Simulation summary

[HSE06 hybrid DFT] Si, interstitial Mg atom, charge +1, spin 1/2, about Td symmetry, nucleus: Si with 4 Si at 2.36 Å, 7.09 Å from the atom with the most spin, mean of 4 alike (remark: probably depends on the cell's size; sensitive to the k-mesh; rough, as it's sensitive to the k-mesh; the isotropic part lacks core polarization): isotropic ²⁹Si hyperfine coupling a = -8.34 MHz, axial ²⁹Si hyperfine coupling b (A∥ = a + 2b) = -0.07 MHz
[PBEsol on HSE06 geometries] 4H-SiC (P6₃mc), complex of Si-site Ti and an interstitial H atom, 4H polytype, charge 0, spin 1/2, on the quasi-cubic site of Si, about Cs symmetry, nucleus: Si with 4 C at 1.83 to 1.90 Å, 3.16 Å from the atom with the most spin, mean of 2 alike (remark: this charge is never the stable one; the isotropic part lacks core polarization): isotropic ²⁹Si hyperfine coupling a = -13.9 MHz, axial ²⁹Si hyperfine coupling b (A∥ = a + 2b) = -0.80 MHz